First-principles data

amorphous HfO2 film on amorphous InGa3Zn2O8, O vacancy with added 2 F (charge 0; 0.2 Å into the amorphous HfO2 from the interface; nearest its centre are F at 1.1 Å, F at 1.3 Å and Hf at 1.9 Å) in a stack | PBEsol on HSE06 geometries (remark: atoms' shifts narrowly missed their lab check; one small model of the interface; includes a wider rearrangement of the stack; a lower structure may be missing) | initial-state Hf 4f XPS shift produced by the defect at a single atomic site 1.9 Å from its center: 0.07 eV | initial-state Hf 4f XPS shift produced by the defect at a single atomic site 2.0 Å from its center: 0.41 eV | initial-state O 1s XPS shift produced by the defect at a single atomic site 2.3 Å from its center: -0.21 eV | initial-state O 1s XPS shift produced by the defect at a single atomic site 2.6 Å from its center: 0.25 eV | initial-state In 3d XPS shift produced by the defect at a single atomic site 2.6 Å from its center: 0.34 eV | initial-state O 1s XPS shift produced by the defect at a single atomic site 2.8 Å from its center: 0.20 eV
non-crystalline In-Zn oxide of metal composition In:Zn = 5:1, In atom (bonded to 5 O at 2.04 to 2.29 Å), pristine, quenched model 4 | r²SCAN (remark: such values missed their lab check, which had only other elements; a learned potential made the glass) | ¹¹⁵In quadrupole coupling C_Q (eQV_zz/h): -192 MHz | quadrupolar asymmetry parameter ηQ: 0.71
*AlH(CH3)2 + *NiCl2 → *AlH(CH3)2Cl + *NiCl on Al-terminated Ni2Al3(10-11) | rev-vdW-DF2 | transition-state Ni–Cl bond length for the bond being broken: 2.95 Å | Al···Cl distance in the TS geometry (bond making): 3.66 Å | absolute value of the transition-state imaginary frequency, frozen slab: 61 cm^-1 | transition-state net Bader charge of the adsorbate: -3.41 e | E_ZPE(TS) − E_ZPE(IS): 0.01 eV
a free-standing (001) film of 6 cation layers cut from tetragonal (P42/nmc) HfO2, indexed on a 3.6 × 3.6 × 5.2 Å cell, with 1 HCl taken up on each face per 25 Å² cell | LDA on r²SCAN+rVV10 geometries (remark: not checked against measurements; the film left that phase as it relaxed, and what it became depends on the search; the bare film is only metastable) | average adsorption energy E_ads per HCl molecule, referenced to the clean slab (negative if favourable): -2.459 eV
β-Si3N4, substitutional aluminum impurity at the silicon site complexed with a substitutional aluminum impurity at the silicon site (AlSi–AlSi), most stable geometry for each charge state | HSE (remark: the supercell may bias an open shell's anisotropy; not checked against measurements) | linear strain dependence of the formation energy under in-plane biaxial tension on (001), defect charge -1, Fermi level pinned at the valence band edge: -251 meV/% | dE_f/dε for uniaxial stress ∥ [100] (ε > 0 in tension, q = -1, EF = E_VBM, min. over orientations): -99 meV/% | max ∂E_form/∂ε for [100] uniaxial stress, tension positive, maximum taken over orientations, charge state q = -1, εF = VBM: -59 meV/%
amorphous In-Ga-Zn-O (In:Ga:Zn = 1:1:2), Zn atom (bonded to 4 O; 3.51 Å from the defect) at an O vacancy (charge 0; the missing O was bonded to 2 In and 2 Zn; nearest metals Zn at 1.6 Å, In at 1.9 Å, In at 2.4 Å, Zn at 2.6 Å and Ga at 3.3 Å) | HSE06 on r²SCAN geometries (remark: such values missed their lab check; a learned potential made the glass) | zinc-67 quadrupolar coupling C_Q: -18.1 MHz
zinc-blende InP in F-43m, P on In's site next to Si on In's site, charge +1, atom: In with 4 P at 2.54 to 2.64 Å, 4.1 Å from the defect | r²SCAN | net Bader charge on In in the ground state: 0.83 e | defect-induced change in the Bader charge on indium: 0.01 e
elementary step CH3OH* ⟶ CH3O* + H* on an Ir(211) surface precovered with hexafluoroacetylacetonate at 1.6 nm⁻², 1.82 nm² cell, hfac: hexafluoroacetylacetonate | harmonic transition-state theory on r²SCAN+rVV10//rev-vdW-DF2 (remark: the same calculation in rev-vdW-DF2 missed its lab check on clean surfaces' barriers; any barrier to entering the layer is left out) | base-10 logarithm of the reaction probability per incident gas molecule at 300 °C, if not blocked by the layer: 0.0
heavily cadmium-doped germanium (Fd-3m, 3.12% of sites substituted, 1.4×10²¹ cm⁻³), neutral dopants in a periodic supercell, undoped r2SCAN lattice parameters, without SOC, CBM taken at L | HSE06 on r²SCAN geometries (remark: not checked against measurements; the band edge that is followed isn't the host's outermost in this method) | calculated band gap Eg of the undoped host: 0.733 eV
cubic NiSi2 in No. 225, aluminum diffusion by exchange with a vacancy, Si-site substitutional–vacancy pair, vacancy also on the Si site | RPBE on r²SCAN geometries (remark: not checked against measurements) | solute–vacancy binding energy (positive = attractive): -0.08 eV
SiICH3 adsorbed on Si-terminated C49-TiSi2(021) (axes a < c < b) | optB88-vdW//rev-vdW-DF2 (remark: the same calculation in rev-vdW-DF2 missed its lab check; some starts fell apart, so it may be short-lived) | ΔEf [CH4(g)/SiH4(g)/HI(g)/H2(g) reference]: -1.37 eV
cassiterite (SnO2), substitutional fluorine impurity at the oxygen site complexed with a substitutional nitrogen impurity at the oxygen site (FO–NO), charge +1, spin 1/2, about C2v symmetry, nucleus: O with 3 Sn at 2.05 to 2.07 Å, 3.43 Å from the atom with the most spin, mean of 2 alike | r²SCAN on HSE06 geometries | quadrupolar coupling constant χ of oxygen-17: 6.24 MHz | Voronoi atomic spin population ρ: 0.004 electrons
non-crystalline Ga-Zn oxide of metal composition Ga:Zn = 2:1, Ga atom (bonded to 4 O; 1.90 Å from the defect) at an O vacancy (charge +2; the missing O was bonded to 2 Ga and 1 Zn; nearest metals Ga at 1.9 Å, Ga at 2.1 Å, Zn at 2.5 Å, Ga at 3.4 Å and Ga at 3.5 Å) | LAK on r²SCAN geometries (remark: such values missed their lab check; a learned potential made the glass) | ⁷¹Ga C_Q: 17.0 MHz
Pca2₁ Hf0.5Zr0.5O2 with 6.25% Ho on cation sites, compensated by vacancies on 1.56% of O sites, unstressed, one Hf15Zr15Ho2O63 SQS, uniform polarization inversion, SA-type oxygen displacement across the cation planes, Pbcm structure on the path | GGA-PBEsol (remark: the same calculation in r2SCAN+rVV10 missed its lab check; real films switch at far lower fields) | intrinsic coercive field from the maximum slope of the switching path, forward: 17.7 MV/cm | backward-switching intrinsic Ec, from the steepest gradient of the energy–polarization path: 16.4 MV/cm
polar Pca2₁ Hf0.5Zr0.5O2 with cation-site fractions of 9.38% La and 9.38% V, stress-free, Hf13Zr13La3V3O64 SQS supercell, one configuration | r²SCAN+rVV10 (remark: the polar phase is strongly distorted) | mean qB(La): 2.15 e | mean qB(Hf): 2.72 e | mean qB(Zr): 2.68 e | mean qB(V): 2.34 e | mean qB(O): -1.31 e
2H-WSe2 in P63/mmc, vacancy of W, net spin 2 μB at charge 0 and 3 μB at charge -1, in a metastable form at charge 0 | r²SCAN (remark: the spin is unsure; the carrier changes its orbital on the way; such barriers missed their lab check, and real ones can be far lower) | electron capture barrier from Marcus theory (initial charge state 0): 1.91 eV | Marcus barrier for valence-band hole capture by the -1 charge state: 0.19 eV